1. AuAgPt2 (space group P2/m, #10): DFT (r2SCAN) minimum first-shell coordination distance d_min of Ag 2.803 angstrom, maximum distance from Ag to its first-shell neighbors 2.878 angstrom
2. Hg4MgZnSe4Te2 (space group C222): GAM elastic-constant Debye temperature TD 155.4 K
3. YZr2Pt2Rh (space group I4mm): DFT (r2SCAN) mean density of states in a window of roughly ±0.4 eV centred on EF 0.698 states/eV per atom, highest Γ-point phonon frequency of the simulation cell 203.6 1/cm
4. PbTl2HgCl4 (space group C2/m, #12): SOGGA ΔHf -0.85 eV atom⁻¹